DFT results

CsRa2BiO5 in Immm / r2SCAN / electron effective mass m*: 0.60 m₀